monoclinic HfO2 (P21/c), F on O's site next to Sn on Hf's site, charge 0, spin 1/2, on the O site with 3 Hf at a mean 2.08 Å, about C1 symmetry, nucleus: Hf with 7 O at 2.01 to 2.29 Å, 3.84 Å from the atom with the most spin / HSE06 (remark: this charge is never the stable one; the isotropic part lacks core polarization) / smallest-magnitude principal value of the ¹⁷⁷Hf hyperfine tensor: 6.37 MHz / intermediate-magnitude principal value of the ¹⁷⁷Hf hyperfine tensor: 6.94 MHz / ¹⁷⁷Hf principal hyperfine coupling constant (largest in magnitude): 8.27 MHz